DFT results

TiSSe, neutral Va(Se) in a sheet, 36-atom host supercell, chemical potentials taken from the elemental phases; LDA (remark: doubtful: it includes the strain energy of another functional's geometry); E_form: 1.57 eV
Ta2O5 [Cm], neutral O vacancy (site 8 of 11), 42-atom cell, O-rich; MACE-MPA-0 (machine-learned potential); E_form: 3.96 eV
SnSi3 [P3m1], neutral Va(Sn), 36-atom cell, Si-rich growth conditions; PBEsol (remark: doubtful); E_form: 2.41 eV
TiSnGe2O8 [Cmmm], neutral O vacancy (next to 2 Ge and 1 Ti), 24-atom cell, from the pure elements; LDA; E_form: 4.91 eV
ScVB4 [Pmmm], neutral Va(B) (site 1 of 2), 24-atom host supercell, chemical potentials taken from the elemental phases; PET-MAD-S 1.6 (machine-learned potential); E_form: 2.85 eV
TiMoSe2Te2 [P-6m2], neutral Va(Mo), 24-atom host supercell, chemical potentials taken from the elemental phases; PET-MAD-S 1.6 (machine-learned potential) (remark: doubtful: it includes the strain energy of another functional's geometry); E_form: 4.82 eV
Ge2Si [F222], neutral Va(Ge) (next to 4 Si), -1% biaxial strain in the (110) plane (cubic {100}), 30-atom supercell, Si-rich conditions; BLYP (remark: doubtful: it includes the strain energy of another functional's geometry); E_form: 2.49 eV
Ru3RhAl4 [Im-3m], neutral Al vacancy, 32-atom cell, from the pure elements; r²SCAN (remark: doubtful); E_form: 4.58 eV
orthorhombic lanthanum scandate [Pnma], neutral Va(Sc), 40-atom host supercell, chemical potentials taken from the elemental phases; PBEsol; E_form: 13.66 eV
pyrite-type platinum diantimonide, neutral Sb(Pt), 24-atom cell, Sb-rich growth conditions; SevenNet-0 (machine-learned potential); E_form: 0.40 eV
Sn2SiGeC4 [P-4m2], neutral Si-on-Ge antisite, 32-atom cell, from the pure elements; PBEsol; E_form: -1.12 eV
Al2SeS [P-6m2], neutral Al(Se), 32-atom host supercell, chemical potentials taken from the elemental phases; PBE+D3(BJ); E_form: 4.12 eV
B2 AlIr [Pm-3m], neutral Al(Ir), 32-atom cell, Ir-rich growth conditions; MACE-MPA-0 (machine-learned potential); E_form: 4.36 eV
SnSiGeO6 [P1], neutral Va(O) (site 6 of 6), 27-atom host supercell, chemical potentials taken from the elemental phases; r²SCAN; E_form: 3.84 eV
Si3CGe2 [P3m1], neutral Va(C) (4-fold site), 36-atom host supercell, chemical potentials taken from the elemental phases; r²SCAN (remark: doubtful: it includes the strain energy of another functional's geometry); E_form: -1.24 eV
MgPt2In3 [R3m], neutral B(i), 24-atom host supercell, chemical potentials taken from the elemental phases; PBE; E_form: 2.27 eV
L21 VCo2Al, neutral Va(Co), 32-atom host supercell, chemical potentials taken from the elemental phases; PBEsol; E_form: 1.35 eV
Ta4C3 [R3m], neutral Va(C) (site 3 of 3), 28-atom cell, C-rich growth conditions; PBE+rVV10L (remark: doubtful: it includes the strain energy of another functional's geometry); E_form: 0.71 eV
CuAu-ordered InGaP2 [P-4m2], neutral Va(In), 32-atom host supercell, chemical potentials taken from the elemental phases; revPBE (remark: doubtful: it includes the strain energy of another functional's geometry); E_form: 3.11 eV
HfZrNb2O8 [Pmm2], neutral Va(O) (site 4 of 6), 24-atom host supercell, chemical potentials taken from the elemental phases; PBEsol; E_form: 4.54 eV
Ge4N4OS [Cm], neutral Ge(i), 30-atom host supercell, chemical potentials taken from the elemental phases; PBE (remark: doubtful: it includes the strain energy of another functional's geometry); E_form: 3.24 eV
Ge2SnSiO8 [P1], neutral O vacancy (site 2 of 8), 36-atom cell, from the pure elements; PBEsol+D3(BJ) (remark: doubtful: it includes the strain energy of another functional's geometry); E_form: 2.88 eV
Ga5As3Sb2 [Cm], neutral Va(As) (site 1 of 3), 30-atom host supercell, chemical potentials taken from the elemental phases; r²SCAN; E_form: 3.48 eV
SnPt2S6 [P-3m1], neutral Pt(i), 36-atom host supercell, chemical potentials taken from the elemental phases; r2SCAN+D3(BJ)-ATM (remark: doubtful: it relaxed to a cell whose proportions differ from the given one's by over 8%); E_form: 1.34 eV